Computed values

MnHf4S8 [R-3m]
functional: r²SCAN
E_form: -1.67 eV atom⁻¹

ZrPd4Pt [Cmmm]
functional: r²SCAN
E_form: -0.67 eV atom⁻¹

Mg5Ag4Al4 [I4/m]
functional: r²SCAN
E_form: -0.07 eV atom⁻¹

RaCoPoO6 [C2]
functional: r2SCAN+U
E_form: -1.42 eV atom⁻¹

K2SnI4 [Cmmm]
functional: r2SCAN+rVV10
E_form: -1.17 eV atom⁻¹

Sr2Pd4Si3 [Cmce]
functional: r²SCAN
E_form: -0.66 eV atom⁻¹

Mg5Au4Zn [P4/mmm]
functional: r²SCAN
E_form: -0.51 eV atom⁻¹

C18H16FN [P-1]
functional: r2SCAN+rVV10
E_form: -0.07 eV atom⁻¹

Mg2Pd3Al [Cmmm]
functional: r²SCAN
E_form: -0.80 eV atom⁻¹

VCrNi6 [Pmm2]
functional: r²SCAN
E_form: -0.09 eV atom⁻¹

Ta2IrB2 [Immm]
functional: r²SCAN
E_form: -0.76 eV atom⁻¹

L10 NiPt [P4/mmm]
functional: r²SCAN
E_form: -0.13 eV atom⁻¹
observed: Pt0.5Ni0.5 (alloy, Fm-3m): formation enthalpy = -9.264 kJ/mol (298 K, solid solution, from solid Pt and Ni)

Y2RuAu [P4/mmm]
functional: r²SCAN
E_form: -0.60 eV atom⁻¹

Ca2IrPtSn4 [Amm2]
functional: r²SCAN
E_form: -0.70 eV atom⁻¹

Nb2MoCu [P4/mmm]
functional: r²SCAN
E_form: 0.01 eV atom⁻¹

CaCuZn2 [R3m]
functional: r²SCAN
E_form: -0.22 eV atom⁻¹

C14H14ClN3O [P-1]
functional: r2SCAN+rVV10
E_form: -0.13 eV atom⁻¹

CaMg30SnO32 [P4/mmm]
functional: r²SCAN
E_form: -2.85 eV atom⁻¹

cubic LaNiO3
functional: r2SCAN+U
E_form: -2.46 eV atom⁻¹

La3Mg2Sn4 [C2/m]
functional: r²SCAN
E_form: -0.73 eV atom⁻¹

Ni3Rh [I4/mmm]
functional: r²SCAN
E_form: 0.00 eV atom⁻¹

Ba2Pt3RhO12 [R-3m]
functional: r²SCAN
E_form: -1.18 eV atom⁻¹

Ba2Au3P [Pmm2]
functional: r²SCAN
E_form: -0.88 eV atom⁻¹

β-MoB [Cmcm]
functional: r²SCAN
E_form: -0.51 eV atom⁻¹
observed: MoB (phase not stated): formation enthalpy = -21 kcal/mol (298 K)

SrCuZn6 [P4/mmm]
functional: r²SCAN
E_form: -0.12 eV atom⁻¹

La4SnGeTe2 [P2/m]
functional: r2SCAN+rVV10
E_form: -1.45 eV atom⁻¹

Y8CTe4S3 [R-3m]
functional: r²SCAN
E_form: -1.74 eV atom⁻¹

LiCeAc2S5 [Cmc21]
functional: r²SCAN
E_form: -2.32 eV atom⁻¹

Cs3NdDy2Te6 [C2/m]
functional: r2SCAN+rVV10
E_form: -1.67 eV atom⁻¹

K2Hf(IO3)6 [R-3]
functional: r²SCAN
E_form: -0.96 eV atom⁻¹

C6H12Cl2MnN4O2 [P21/c]
functional: r2SCAN+rVV10
E_form: -0.48 eV atom⁻¹

Mg16TaAl12 [R3m]
functional: r²SCAN
E_form: 0.01 eV atom⁻¹